First-principles data

- monoclinic Pb3S4Sn (#12): r²SCAN shortest Pb–X distance (X in the first shell) 2.961 Å, maximum first-shell Pb–neighbour separation r_max 3.009 Å
- Cs2PbBr4 (C2/m): r²SCAN shortest Pb–X distance (X in the first shell) 3.025 Å, maximum first-shell Pb–neighbour separation r_max 3.070 Å